{"formula": "4H-silicon carbide", "case": "interstitial H", "xc": "DFT-r2SCAN", "nearest-neighbor H-C distance (charge state +1) [angstrom]": 1.12}